Calculated properties

cubic CoOsAl2 (Fm-3m, cubic)
functional: r²SCAN
shear modulus μ: 127 GPa
elastic modulus: 313 GPa

cubic Ba3SrO4 (Pm-3m, cubic)
functional: r²SCAN
shear modulus μ: 41 GPa
elastic modulus: 105 GPa

tetragonal KSc2Sb2 (I4/mmm, tetragonal)
functional: r2SCAN+rVV10
shear modulus μ: 11 GPa
elastic modulus: 28 GPa

rhombohedral Pb2Mo3O8 (R3m, rhombohedral)
functional: r²SCAN
shear modulus μ: 35 GPa
elastic modulus: 83 GPa

V5W3Re10Al2 (I4/mmm)
functional: r²SCAN
shear modulus μ: 147 GPa
elastic modulus: 379 GPa

triclinic Ni8Cr2O11 (P-1, triclinic)
functional: r2SCAN+U
shear modulus μ: 102 GPa
elastic modulus: 261 GPa

tetragonal Li4CaO (I4/mmm, tetragonal)
functional: r²SCAN
shear modulus μ: 14 GPa
elastic modulus: 34 GPa

orthorhombic Ba3PbO (Imma, orthorhombic)
functional: r2SCAN+rVV10
shear modulus μ: 26 GPa
elastic modulus: 65 GPa

rhombohedral Hf2Ti3Sn4N3 (R3m, rhombohedral)
functional: r²SCAN
shear modulus μ: 66 GPa
elastic modulus: 170 GPa

CsK6Lu7Hf5O24 (P1)
functional: r²SCAN
shear modulus μ: 29 GPa
elastic modulus: 77 GPa

PdTi4Te8 (P3m1)
functional: r²SCAN
shear modulus μ: 19 GPa
elastic modulus: 49 GPa

orthorhombic CuMgVO4 (Cmcm, orthorhombic)
functional: r2SCAN+U
shear modulus μ: 54 GPa
elastic modulus: 141 GPa

tetragonal HfZr2TiSi6Se2 (P4mm, tetragonal)
functional: r²SCAN
shear modulus μ: 69 GPa
elastic modulus: 171 GPa

cubic Sc2TeI4 (Im-3m, cubic)
functional: r2SCAN+rVV10
shear modulus μ: 14 GPa
elastic modulus: 34 GPa

hexagonal Ra2ZrTaO6 (P6_3/mmc, hexagonal)
functional: r²SCAN
shear modulus μ: 83 GPa
elastic modulus: 210 GPa

monoclinic Ba2Cd3O5 (C2/m, monoclinic)
functional: r²SCAN
shear modulus μ: 41 GPa
elastic modulus: 108 GPa